## the aqueous cleavage of the Ge-Si bond of GeH(GeH3)2-SiH3 (a cluster model of SiGe) by HF2⁻, 3 further explicit waters, etchant at 1 mol/L, direct path with no adduct
ωB97M-V/SMD//B3LYP-D4 results
remark: this method missed its lab check; no saddle was found, so a constrained structure stands in for it
electronic energy of the first transition state relative to the separated reactants (Ge-F forms and Ge-Si breaks): 127.9 kJ/mol